Simulation summary

Crystal & Case & Theory & Remark & Minimum Cu-Cu interatomic distance measured from the antisite atom [Å] & Shortest Cu-Al interatomic distance around the antisite [Å] & Bader atomic charge, Cu antisite atom [e] & Voronoi volume of the Cu antisite [Å3] \\
\hline
Cu replacing Al at the θ-CuAl2(001)/WC-type TaN(0001) coincidence interface (Al-terminated CuAl2, N-terminated TaN) & most stable site, one antisite atom per 1.08 nm², matched at 3:15 surface cells, rotated by 15°, TaN strained by 0.1% and -3.7% & r2SCAN meta-GGA & an idealized interface, with no sites tried inside the TaN & 2.45 & 2.54 & -0.98 & 14.7 \\